Computed values

amorphous InGaZnO4, In atom (bonded to 6 O; 2.95 Å from the defect) at an O vacancy holding one H (charge -1; as H on metal; the missing O was bonded to 2 In and 1 Ga; nearest metals Ga at 2.1 Å, Ga at 2.3 Å, In at 2.6 Å, In at 2.8 Å and In at 3.5 Å) by r2SCAN (remark: such values missed their lab check, which had only other elements; a learned potential made the glass; it may ionize in a larger cell; metals trap two of the electrons, and in HSE06 such forms are almost never as stable as charge +1) → nuclear quadrupole interaction constant C_Q(¹¹⁵In) 174 MHz, electric-field-gradient (EFG) asymmetry η 0.29